Task: estimate the r²SCAN result for Ba$_2$Pd$_3$ in Cmce (remark: metallic, and in good metals electrons carry most of the heat).
Answer: bulk/shear modulus ratio 3.17, longitudinal speed of sound 3.23 km s⁻¹, sound velocity v$_T$ (shear mode) 1.52 km s⁻¹, Debye-averaged speed of sound 1.71 km s⁻¹, Debye temperature 173 K and minimal lattice thermal conductivity (k$_{min}$) 0.40 W/m·K

Task: estimate the r²SCAN result for Ir2MoAl in P4/mmm.
Answer: calculated E$_g$ (with SOC) 0.00 eV